When MgInGa6 in Pmm2 is calculated with r2SCAN, the R at λ = 450 nm is 81 %, the R at λ = 550 nm is 81 %, the R at λ = 633 nm is 81 % and the R at λ = 650 nm is 81 %.
We ran r2SCAN on Pd9Pt2Bi in P4/mmm and found that its intraband plasma frequency is 3.13 eV, its root-mean-square Fermi velocity is 2.43 ×10⁵ m/s, its product of electrical resistivity ρ and carrier mean free path λ is 15.2 ×10⁻¹⁶ Ω m², its plasma frequency along the direction where it is lowest is 2.56 eV, its maximum Drude plasma frequency is 3.38 eV and its ρ_0λ along the best axis is 13.2 ×10⁻¹⁶ Ω m².
We ran r2SCAN on CsRb2GdF6 in C2/m and found that its local magnetic moment on Gd is 6.84 μB.
When Ca2Cu4ZnSi3 in P-4m2 is calculated with r2SCAN, the hyperbolic bandwidth is 0.00 eV and the avg. Im ε_inter for λ from 800 to 2500 nm is 29.
We ran r2SCAN on Mg3NiPd2 in P4/mmm and found that its intraband plasma frequency is 6.38 eV, its root-mean-square Fermi velocity is 8.00 ×10⁵ m/s, its product of electrical resistivity ρ and carrier mean free path λ is 10.5 ×10⁻¹⁶ Ω m², its plasma frequency along the direction where it is lowest is 5.86 eV, its maximum Drude plasma frequency is 7.29 eV and its ρ_0λ along the best axis is 8.56 ×10⁻¹⁶ Ω m².
When NaLi2SbCl6 in R3 is calculated with r2SCAN shifted to the HSE06 gap, the long-wavelength limit of the optical refractive index n_∞ is 1.90, the ε_∞ is 3.60, the refractive index n (λ = 589 nm) is 1.96, the optical anisotropy Δn in the long-wavelength limit is 0.036, the birefringence (λ = 589 nm) is 0.043 and the V-number is 19.
When MnAuAl2 in P4/mmm is calculated with r2SCAN, the worst-axis ρ_0λ is 16.1 ×10⁻¹⁶ Ω m².
When Ca2LaRhO6 in P21/c is calculated with r2SCAN, the number of electrons in occupied 5d states per La atom is 1.3, the centre of gravity of the occupied La 5d states with respect to the Fermi energy is -3.19 eV, the number of electrons in occupied 4f states per La atom is 0.3, the centre of gravity of the occupied La 4f states with respect to the Fermi energy is -2.10 eV, the number of electrons in occupied 4d states per Rh atom is 6.6 and the centre of gravity of the occupied Rh 4d states with respect to the Fermi energy is -4.25 eV.
We ran r2SCAN on Hf5Si3 in I4/mcm and found that its mean atomic volume is 18.2 Å3/atom.
When PaFeSi in Cmcm is calculated with r2SCAN, the imaginary part of the interband dielectric function at 3 eV is 20 and the imaginary part of the interband dielectric function at 5 eV is 10.
When La2CoInGa in P4/mmm is calculated with r2SCAN, the E_f is -0.41 eV per atom.
When MgRh6SiP3 in P-6m2 is calculated with r2SCAN, the mean atomic volume is 13.8 Å3/atom.
We ran r2SCAN on KTlSc2S4 in P-6m2 and found that its VB1–VB2 splitting is 0.34 eV.
When pyrochlore Y2Zr2O7 is calculated with HSE06, the calculated direct gap E_g^dir is 4.46 eV and the calculated E_gap with SO coupling is 4.41 eV.
We ran r2SCAN on Sr3Pt7Sn2 in R-3m and found that its number of electrons in occupied 5d states per Pt atom is 9.2, its centre of gravity of the occupied Pt 5d states with respect to the Fermi energy is -3.26 eV, its number of electrons in occupied 5s states per Sn atom is 1.5, its centre of gravity of the occupied Sn 5s states with respect to the Fermi energy is -8.35 eV, its number of electrons in occupied 5p states per Sn atom is 2.8 and its centre of gravity of the occupied Sn 5p states with respect to the Fermi energy is -4.32 eV.
When Rh5Ir in C2/m is calculated with r2SCAN, the C11 is 525 GPa, the C12 is 210 GPa, the C13 is 160 GPa, the C22 is 480 GPa, the C23 is 209 GPa and the C33 is 528 GPa.